Simulation summary

Compound	Symmetry	System	Method	Result
K2NaInP2	Ibam	-	r2SCAN meta-GGA	high-frequency dielectric constant 5.86; lowest Γ-point optical vibrational wavenumber 74 cm-1; maximum phonon frequency ω_max at Γ (with NAC) 288 cm-1
BaHgO2	R-3m	-	r2SCAN meta-GGA	effective hole mass mh* along the direction of largest mass 2.47 m₀; m*_DOS,h 5.07 m₀; energy separation between the highest and second-highest valence bands at the VBM k-point 0.06 eV; minimum VB1–VB2 splitting over states near the VBM 0.00 eV; average effective mass m* of the heavier charge carrier relative to that of the lighter one 2.62; heavier-carrier mean m* 1.72 m₀
RaSrSb	I4/mmm	-	isotropic Eliashberg theory in PBEsol	superconducting Tc within the isotropic approximation to Eliashberg theory 0.0 K
PrMgCu2	P6_3/mmc	-	r2SCAN meta-GGA	mean atomic volume 20 Å³/atom
Y3ZnC	Cmcm	-	DFT (PBEsol)	heat of formation -0.3 eV/atom
LiB2CN	Pbcm	-	HSE06 hybrid DFT	calculated minimum direct band gap 2.59 eV
Ca2LaH7	P3m1	-	r2SCAN meta-GGA	magnetic moment per atom 0.0 μB/atom
CaSb2	P2_1/m	-	r²SCAN+rVV10, for the best-conducting or the mean polarisation	lowest plasmon energy for the electric field along the most conductive direction or averaged over directions 14.44 eV
NaSbSCl2	Cmcm	gap: HSE06, wavelength: 589, thickness: 500	r2SCAN meta-GGA	calculated Kane parameter Ep for the transition across the lowest direct bandgap 0.29 eV
Li2PdF4	P-1	-	vdW-DF-cx	crystallographic density Dx 3.53 g/cm³
Cs2TlSbI6	Fm-3m	-	r²SCAN+rVV10	effective hole mass mh* along the direction of largest mass 0.09 m₀; energy separation between the highest and second-highest valence bands at the VBM k-point 1.67 eV; smallest splitting between the lowest and next conduction bands near the conduction band minimum 0.00 eV; minimum VB1–VB2 splitting over states near the VBM 1.57 eV; heavier-carrier mean m* 0.22 m₀
Ti3PdO	Pm-3m	-	r2SCAN meta-GGA	maximum on-site magnetic moment 0.23 μ_B; net magnetization 0.18 T; abs(P(EF)) 50 %; energy of the lowest non-ferromagnetic order relative to the ferromagnetic state 11 meV per magnetic atom
CsBiPtO3	C2/m	-	r2SCAN meta-GGA	crystallographic density Dx 6.62 g/cm³; energy above the convex hull of competing phases 142 meV per atom; atomisation energy per atom 3.89 eV/atom
LiBiPt2O4	P4/nmm	-	HSE06 hybrid DFT	calculated band gap Eg 1.2 eV
CaSnTe2	Pm	-	HSE06 hybrid DFT	calculated minimum direct band gap 0.56 eV
HfSeS2	P2_1/m	-	HSE06 with spin-orbit coupling	difference between the direct and fundamental band gaps (HSE06+SOC) 0.05 eV; decrease in the HSE06 bandgap on including SOC 0.04 eV